DFT results

LaMnSbO6 [P312, No. 149] (-3% biaxial strain in (10-10), no Poisson relaxation) was studied in r2SCAN, where its maximum local spin moment equals 2.596 Bohr magnetons, its E(ε) − E(0) equals 26.13 meV/atom and its mean in-plane stress σ_∥ (positive = tensile) equals -11.22 GPa.

Within PET-OMat-S+D3(BJ) (machine-learned potential), cubic BAs [F-43m, No. 216] ([110]–[001] shear strain: +3.6%) is found to have an average κ_L at room temperature of 1094 W/m-K and an average κ_L at room temperature (isotopically pure) of 1239 W/m-K. When unstrained BAs (zincblende, F-43m) is measured, the thermal conductivity is 1160 W/(m K) (single crystal, 298 K, natural boron, highest of many spots, time-domain thermoreflectance).

Within r2SCAN+D3(BJ)-ATM, SrBaO4 [C2, No. 5] (keeping the SrCaO4 lattice) (remark: doubtful: this method may have relaxed the cell to another structure than the given one; without LO-TO splitting) is found to have an ω_max(Γ) of 1059 cm^-1.

BeAg2GeTe3Se [P1, No. 1] (keeping the BeAg2SnTe3Se lattice) was studied in r2SCAN, where its mean nearest-neighbour distance equals 2.503 Å and its ⟨d⟩ from the Ge site to its 4 NNs equals 2.606 Å.